[r2SCAN+U] Ba2MgCoV2F14 (space group C2/c) (remark: the magnetic order is undecided): net moment = 0.00 μB per atom
[r2SCAN, for the best-conducting or the mean polarisation] Pd3Se2 (space group R32) (remark: above a zero of ε1 at 0.47 eV that is too damped to count): energy of the lowest plasmon for the best-conducting or the mean polarisation = 15.00 eV
[DFT-r2SCAN] Li2BaPb3 (space group P6/mmm), (10-10)-oriented surface: surface energy = 0.45 J/m²
[DFT-r2SCAN] IrCuB (space group Fdd2), (010)-oriented surface: surface energy = 2.02 J/m²
[an optimally tuned hybrid with spin-orbit coupling] AgZn2AlO4 (space group I-42m): calculated band gap = 3.33 eV
[r2SCAN, from the optical spectrum] MnGe2Te4 (space group R-3m): plasma energy of the free electrons = 1.80 eV
[DFT-r2SCAN] Li2CuIn (space group F-43m): spin polarisation of the current, negative for the minority spin = 0.00 %, lowest plasma frequency of any direction = 7.73 eV, highest plasma frequency of any direction = 7.73 eV, resistivity times mean free path = 9.0 10⁻¹⁶ Ω m², resistivity times mean free path, along the best axis = 9.0 10⁻¹⁶ Ω m², resistivity times mean free path, along the worst axis = 9.0 10⁻¹⁶ Ω m²
[r2SCAN+rVV10] AlCl3 (space group C2/m): bulk modulus = 9 GPa
[Boltzmann equation in r2SCAN+U, with Y's mass set to 300] quadruple perovskite YCu3Mn4O12, temperature: 300, mass of: Y, mass: 300.0 (remark: without scattering by electrons or spins; metallic, and in good metals electrons carry most of the heat; the lattice part leaves out scattering by electrons, so may be too high): mean lattice thermal conductivity at 300 K by the Boltzmann equation in r2SCAN+U, with one element's mass changed = 5.86 W/(m K), lattice thermal conductivity in its best direction at 300 K by the Boltzmann equation in r2SCAN+U, with one element's mass changed = 5.86 W/(m K), lattice thermal conductivity in its worst direction at 300 K by the Boltzmann equation in r2SCAN+U, with one element's mass changed = 5.86 W/(m K), ratio of the best direction's lattice thermal conductivity to the worst's at 300 K by the Boltzmann equation in r2SCAN+U, with one element's mass changed = 1.00, mean lattice thermal conductivity with one isotope of each element at 300 K by the Boltzmann equation in r2SCAN+U, with one element's mass changed = 5.92 W/(m K), lattice thermal conductivity along a at 300 K by the Boltzmann equation in r2SCAN+U, with one element's mass changed = 5.86 W/(m K)
[DFT-r2SCAN] Cs2PtC2 (space group P-3m1): calculated band gap = 1.38 eV
[DFT-r2SCAN] Pd2NbAl (space group P4/mmm), (102)-oriented surface: surface energy = 1.77 J/m²
[DFT-r2SCAN] KAgSe (space group P4/nmm): calculated band gap = 0.94 eV
[r2SCAN+rVV10] Sc2OsPb (space group P4/mmm), (001) surface: surface energy = 1.12 J/m²
[r2SCAN+rVV10] ZnIn2TeSe3 (space group P2/m): energy of formation = -0.64 eV per atom
[r2SCAN+rVV10] ordered Mg0.25Cd0.75Te (space group Amm2): energy of formation = -0.64 eV per atom
[DFT-r2SCAN] ZrSn2O6 (space group P-31m): lattice thermal conductivity in r2SCAN at 300 K in the best direction = 17.68 W/(m K)